{"formula": "Fr2KInBi2", "sg": "Ibam", "xc": "r²SCAN+rVV10", "calculated band gap [eV]": 0.38}
{"formula": "Pd3Zn2Al", "sg": "P-3m1, no. 164", "xc": "r²SCAN", "permittivity at 633 nm (ε1)": -8.4, "permittivity at 633 nm (ε2)": 4.3}
{"formula": "Rb2KTbF6", "sg": "P21/c", "xc": "r²SCAN", "hole mass (along b) [m_e]": 31}
{"formula": "BaSrBiO4", "sg": "I4mm, no. 107", "xc": "r²SCAN", "field gradient Vzz (Ba) [×10²¹ V/m²]": -10.8, "field gradient's asymmetry (Ba)": 0.00, "quadrupole coupling size (Ba) [MHz]": 61.5, "highest NQR line (Ba) [MHz]": 30.8, "field gradient Vzz (Sr) [×10²¹ V/m²]": -7.08, "field gradient's asymmetry (Sr)": 0.00}
{"formula": "Ta2Ru3Rh3", "sg": "Pmmm, no. 47", "xc": "r²SCAN", "magnetic moment [μB per atom]": 0.03}
{"formula": "Hf2Zn2Al", "sg": "Cmmm, no. 65", "xc": "r²SCAN", "interband ε2 (3 eV)": 14, "interband ε2 (5 eV)": 10}
{"formula": "Sr8AgSn2", "sg": "C2/m", "xc": "r²SCAN", "plasma frequency [eV]": 1.29, "rms Fermi velocity [×10⁵ m/s]": 2.71, "resistivity times mean free path [×10⁻¹⁶ Ω m²]": 88.6, "lowest plasma frequency [eV]": 0.91, "highest plasma frequency [eV]": 1.76, "resistivity times mean free path along best axis [×10⁻¹⁶ Ω m²]": 52.6}
{"formula": "LaTiNbO6", "sg": "P-31c, no. 163", "xc": "r²SCAN", "gap slope with pressure [meV/GPa]": 5.6, "calculated gap slope with log volume [eV]": -0.79, "calculated least direct gap slope with log volume [eV]": -1.14, "hydrostatic bulk modulus [GPa]": 141}